First-principles data

Calculations on a TiMnPt₂(213) slab (I4/mmm, #139) with r2SCAN yield a workfunction of 4.32 eV.
Calculations on a PtS-type PtO(210) slab with r2SCAN+rVV10 yield a workfunction of 5.83 eV.
With r2SCAN, we obtain for the (110) surface of Heusler Co2FeSn (Fm-3m) a workfunction of 4.62 eV.
With r2SCAN, we obtain for the (013) surface of Ti6MnRu5 (Immm) (no spin) a workfunction of 3.78 eV.
Calculations on a Hf₃Bi₂Sb(010) slab (Cmcm, #63) with r2SCAN+rVV10 yield a workfunction of 4.37 eV.
Calculations on the (11-20) surface of Ti3Se4 (P63/m) with r2SCAN yield a workfunction of 4.59 eV.
With r2SCAN, we obtain for a TiNb₂C₃(10-1) slab (C2/m, #12) a workfunction of 3.63 eV.
With r2SCAN, we obtain for a LaRh₂B₂C(101) slab (I4/mmm, #139) a workfunction of 2.70 eV.
With r2SCAN, we obtain for a Ruddlesden-Popper Sr₃Mo₂O₇(001) slab a workfunction of 1.58 eV.
With r2SCAN, we obtain for the (010) surface of Sc2Ni3Ga5 (Cmc21) (no spin) a workfunction of 4.57 eV.
With r2SCAN+rVV10, we obtain for an Y₂SiSe(101) slab (I4₁/amd, #141) a workfunction of 3.46 eV.
With r2SCAN, we obtain for a ScPd₂Si₂(114) slab (I4/mmm, #139) a workfunction of 4.35 eV.
Calculations on the (107) surface of Ni3Rh4 (I4/mmm) with r2SCAN yield a workfunction of 4.95 eV.
With PBEsol, we obtain for the (0001) surface of Hf5CuSn3 (P63/mcm) a workfunction of 3.68 eV.
With r2SCAN, we obtain for a Sr₂AuIn₅(112) slab (Cmcm, #63) a workfunction of 3.76 eV.
Calculations on a Sc₃Fe₇B₂(11-26) slab (R-3m, #166) with r2SCAN yield a workfunction of 3.80 eV.
Calculations on the (11-20) surface of nickeline (NiAs) (P63/mmc) (no spin) with r2SCAN+rVV10 yield a workfunction of 5.00 eV.
Calculations on a CsRu₂As₂(001) slab (I4/mmm, #139) with r2SCAN yield a workfunction of 1.00 eV.
With r2SCAN, we obtain for the (201) surface of MnFeGa (Pnma) a workfunction of 4.10 eV.
With r2SCAN, we obtain for a L12 Ni₃Ge(211) slab (Pm-3m, #221) a workfunction of 4.64 eV.
Calculations on a NbNiGe(210) slab (Pnma, #62) (no spin) with r2SCAN yield a workfunction of 4.58 eV.
With r2SCAN, we obtain for a TaPd(001) slab (P4/nmm, #129) a workfunction of 4.87 eV.
With r2SCAN, we obtain for a Cu₂HgSe₂S(010) slab (Cmc2₁, #36) a workfunction of 5.73 eV.
With r2SCAN, we obtain for a Pr₅Sn₃(10-12) slab (P6₃/mcm, #193) a workfunction of 3.35 eV.